Relaxed structures from a DFT study of cyclo[CH(SiH3)CHCHCHCH] adsorbed on Mo/Si-terminated tetragonal MoSi2(110)

They can include metastable forms and reference structures, such as a clean host or a free molecule. Learned potentials proposed many of the starting structures, and made any amorphous part.

A slab (C5H8Mo28Si57), relaxed in rev-vdW-DF2 with the first 42 atoms held:
98
Lattice="12.0174 0 0 -6.0044 10.4182 0 0 0 25" pbc="T T F"
Si 10.746 0.245 6
Mo 8.155 0.744 6
Si 5.564 1.243 6
Si 3.021 1.733 6
Mo 0.43 2.232 6
Si 9.857 2.732 6
Si 7.314 3.222 6
Mo 4.723 3.721 6
Si 2.132 4.22 6
Si -0.411 4.71 6
Mo -3.002 5.209 6
Si 6.424 5.708 6
Si 3.881 6.198 6
Mo 1.29 6.697 6
Si -1.301 7.197 6
Si -3.844 7.686 6
Mo 5.583 8.186 6
Si 2.992 8.685 6
Si 0.449 9.175 6
Mo -2.142 9.674 6
Si -4.733 10.173 6
Mo 0 0 8.274
Si 9.426 0.499 8.274
Si 6.884 0.989 8.274
Mo 4.293 1.488 8.274
Si 1.702 1.988 8.274
Si -0.841 2.477 8.274
Mo 8.585 2.977 8.274
Si 5.994 3.476 8.274
Si 3.451 3.966 8.274
Mo 0.86 4.465 8.274
Si -1.731 4.964 8.274
Si 7.744 5.454 8.274
Mo 5.153 5.953 8.274
Si 2.562 6.452 8.274
Si 0.019 6.942 8.274
Mo -2.572 7.441 8.274
Si 6.854 7.941 8.274
Si 4.312 8.431 8.274
Mo 1.721 8.93 8.274
Si -0.871 9.429 8.274
Si -3.413 9.919 8.274
Si 10.789 0.24 10.498
Mo 8.148 0.747 10.534
Si 5.531 1.25 10.525
Mo 0.431 2.216 10.525
Mo 4.717 3.722 10.51
Mo 9.012 5.182 10.538
Mo 1.295 6.729 10.545
Mo 5.595 8.197 10.525
Mo -2.142 9.671 10.519
Si 3.006 1.74 10.564
Si 9.875 2.738 10.573
Si 7.292 3.229 10.573
Si 2.126 4.231 10.567
Si -0.409 4.717 10.579
Si 6.425 5.703 10.576
Si 3.88 6.2 10.578
Si -1.297 7.189 10.585
Si -3.839 7.675 10.578
Si 3.002 8.681 10.557
Si 0.43 9.177 10.579
Si -4.718 10.162 10.582
Si 9.561 0.495 12.591
Si 6.765 1.016 12.682
Mo 4.261 1.495 12.704
Mo 0.862 4.474 12.724
Mo 5.15 5.959 12.725
Mo -2.571 7.418 12.728
Si 1.665 1.996 12.824
Mo 8.568 2.877 12.785
Si 3.458 3.965 12.818
Si 6.85 7.893 12.836
Si 4.333 8.399 12.8
Mo 1.772 9.046 12.794
Si -3.374 9.912 12.82
Mo 6.008 10.41 12.819
Si -0.795 2.523 12.869
Si 5.934 3.488 12.858
Si -1.777 4.948 12.871
Si 7.777 5.421 12.865
Si 2.534 6.469 12.87
Si 0.08 6.969 12.883
Si -0.923 9.421 12.877
Si 8.292 0.672 14.632
H 8.555 2.595 14.57
H 1.882 9.254 14.603
C 5.07 9.941 15.13
C 0.277 0.244 15.228
H 5.03 8.861 15.274
H -4.761 10.185 15.399
C 9.955 0.382 15.67
H 7.236 0.916 15.669
C -0.046 1.565 15.773
H 0.687 2.359 15.924
C 10.643 1.65 16.047
H 10.129 2.532 16.428
H 3.499 10.287 16.543

A slab (C5H8Mo28Si57), relaxed in rev-vdW-DF2 with the first 42 atoms held:
98
Lattice="12.0174 0 0 -6.0044 10.4182 0 0 0 25" pbc="T T F"
Si 10.746 0.245 6
Mo 8.155 0.744 6
Si 5.564 1.243 6
Si 3.021 1.733 6
Mo 0.43 2.232 6
Si 9.857 2.732 6
Si 7.314 3.222 6
Mo 4.723 3.721 6
Si 2.132 4.22 6
Si -0.411 4.71 6
Mo -3.002 5.209 6
Si 6.424 5.708 6
Si 3.881 6.198 6
Mo 1.29 6.697 6
Si -1.301 7.197 6
Si -3.844 7.686 6
Mo 5.583 8.186 6
Si 2.992 8.685 6
Si 0.449 9.175 6
Mo -2.142 9.674 6
Si -4.733 10.173 6
Mo 0 0 8.274
Si 9.426 0.499 8.274
Si 6.884 0.989 8.274
Mo 4.293 1.488 8.274
Si 1.702 1.988 8.274
Si -0.841 2.477 8.274
Mo 8.585 2.977 8.274
Si 5.994 3.476 8.274
Si 3.451 3.966 8.274
Mo 0.86 4.465 8.274
Si -1.731 4.964 8.274
Si 7.744 5.454 8.274
Mo 5.153 5.953 8.274
Si 2.562 6.452 8.274
Si 0.019 6.942 8.274
Mo -2.572 7.441 8.274
Si 6.854 7.941 8.274
Si 4.312 8.431 8.274
Mo 1.721 8.93 8.274
Si -0.871 9.429 8.274
Si -3.413 9.919 8.274
Mo 8.155 0.749 10.505
Mo 0.432 2.237 10.511
Mo 4.724 3.708 10.499
Mo -2.995 5.229 10.524
Mo 1.299 6.698 10.51
Si -3.856 7.689 10.53
Mo -2.145 9.656 10.523
Si 10.759 0.257 10.588
Si 5.569 1.243 10.558
Si 3.022 1.732 10.554
Si 9.862 2.734 10.554
Si 7.313 3.221 10.556
Si 2.139 4.22 10.552
Si -0.41 4.718 10.557
Si 6.422 5.689 10.583
Si 3.882 6.183 10.589
Si -1.287 7.198 10.556
Mo 5.573 8.199 10.648
Si 2.98 8.696 10.555
Si 0.435 9.18 10.551
Si -4.726 10.184 10.594
Mo 4.293 1.488 12.697
Mo 8.591 2.963 12.697
Mo 0.858 4.481 12.694
Mo 5.16 5.858 12.743
Mo 1.679 8.957 12.684
Mo 0.077 0.124 12.845
Si 9.421 0.495 12.783
Si 6.906 0.998 12.813
Si 1.725 2.03 12.788
Si -0.839 2.512 12.801
Si 5.987 3.449 12.795
Si 3.459 3.96 12.79
Si -1.738 4.939 12.817
Si 7.797 5.407 12.818
Si 2.526 6.44 12.839
Si 0.047 6.954 12.808
Mo -2.555 7.443 12.788
Si -0.888 9.472 12.814
Si 6.911 7.88 12.871
Si 4.12 8.378 12.905
Si -3.386 9.947 12.852
H -1.764 7.257 14.361
C 6.102 7.701 14.678
C 4.787 8.487 14.702
C 5.235 9.916 14.907
H 6.004 6.654 15.047
C -5.383 9.937 15.158
H 10.556 0.255 15.301
Si -3.108 7.914 15.312
H 4.061 8.113 15.448
C -4.913 8.533 15.497
H 1.106 0.381 15.623
H -2.24 8.91 16.026
H -3.13 6.684 16.177
H 6.918 8.386 16.586

A slab (C5H8Mo28Si57), relaxed in rev-vdW-DF2 with the first 42 atoms held:
98
Lattice="12.0174 0 0 -6.0044 10.4182 0 0 0 25" pbc="T T F"
Si 10.746 0.245 6
Mo 8.155 0.744 6
Si 5.564 1.243 6
Si 3.021 1.733 6
Mo 0.43 2.232 6
Si 9.857 2.732 6
Si 7.314 3.222 6
Mo 4.723 3.721 6
Si 2.132 4.22 6
Si -0.411 4.71 6
Mo -3.002 5.209 6
Si 6.424 5.708 6
Si 3.881 6.198 6
Mo 1.29 6.697 6
Si -1.301 7.197 6
Si -3.844 7.686 6
Mo 5.583 8.186 6
Si 2.992 8.685 6
Si 0.449 9.175 6
Mo -2.142 9.674 6
Si -4.733 10.173 6
Mo 0 0 8.274
Si 9.426 0.499 8.274
Si 6.884 0.989 8.274
Mo 4.293 1.488 8.274
Si 1.702 1.988 8.274
Si -0.841 2.477 8.274
Mo 8.585 2.977 8.274
Si 5.994 3.476 8.274
Si 3.451 3.966 8.274
Mo 0.86 4.465 8.274
Si -1.731 4.964 8.274
Si 7.744 5.454 8.274
Mo 5.153 5.953 8.274
Si 2.562 6.452 8.274
Si 0.019 6.942 8.274
Mo -2.572 7.441 8.274
Si 6.854 7.941 8.274
Si 4.312 8.431 8.274
Mo 1.721 8.93 8.274
Si -0.871 9.429 8.274
Si -3.413 9.919 8.274
Mo 8.144 0.753 10.52
Mo 0.447 2.232 10.502
Si 9.843 2.725 10.528
Mo 4.729 3.717 10.524
Mo 9.013 5.191 10.54
Mo 1.289 6.681 10.514
Mo 5.584 8.214 10.545
Mo -2.152 9.675 10.518
Si 10.731 0.254 10.555
Si 5.567 1.237 10.58
Si 3.033 1.73 10.558
Si 7.302 3.219 10.581
Si 2.151 4.227 10.58
Si -0.407 4.728 10.575
Si 6.433 5.715 10.583
Si 3.893 6.195 10.567
Si -1.306 7.2 10.573
Si -3.853 7.686 10.582
Si 2.991 8.669 10.561
Si 0.436 9.165 10.551
Si -4.73 10.182 10.578
Si -0.81 2.64 12.599
Si 9.338 0.349 12.746
Mo 4.292 1.475 12.72
Mo 5.172 5.96 12.727
Mo -2.585 7.445 12.724
Mo 1.689 8.885 12.694
Mo -0.07 0.123 12.82
Si 1.723 1.979 12.794
Mo 8.667 2.903 12.805
Si 3.521 3.953 12.84
Mo 0.893 4.456 12.805
Si 2.567 6.489 12.787
Si 0.036 6.926 12.81
Si -0.892 9.426 12.815
Si 6.898 0.948 12.874
Si 5.976 3.468 12.863
Si -1.777 5.023 12.891
Si 7.785 5.407 12.881
Si 6.81 8.001 12.879
Si 4.335 8.385 12.889
Si -3.392 9.918 12.862
H -0.089 0.293 14.619
Si 10.483 1.559 14.62
H 8.946 2.674 14.584
C 0.849 3.376 15.089
C 0.878 4.799 15.183
H 1.749 2.781 15.259
H 1.79 5.363 15.38
C -0.473 2.883 15.639
H 9.768 0.75 15.664
C -0.422 5.225 15.701
H -0.714 6.267 15.834
C -1.199 4.142 15.973
H -2.226 4.173 16.335
H -0.283 2.263 16.539
